DFT results

| formula | functional | remark | distance from the As atom to its nearest neighbour, Mo (charge +1) [Å] | Bader charge of the As atom (charge +1) [e] | net spin moment (charge 0) [μB] | distance from the As atom to its nearest neighbour, Mo (charge 0) [Å] | Bader charge of the As atom (charge 0) [e] | net spin moment (charge -1) [μB] |
|---|---|---|---|---|---|---|---|---|
| arsenic atom replacing sulfur in a free-standing 2H-MoS$_{2}$ monolayer | HSE06 hybrid DFT | such sites, shapes and spins missed their lab check | 2.59 | -0.09 | 1 | 2.54 | -0.17 | 0.0 |